amorphous InGaZnO₄ (a-InGaZnO₄), O atom (bonded to 1 In and 3 Zn; 3.35 Å from the defect) at interstitial H (charge +1; as a hydroxyl; nearest metals Zn at 2.3 Å, Zn at 2.4 Å, Zn at 2.5 Å, In at 2.5 Å and In at 2.7 Å) | LAK on r2SCAN geometries (remark: such values missed their lab check; a learned potential made the glass) | quadrupole coupling C_Q of ¹⁷O: -2.40 MHz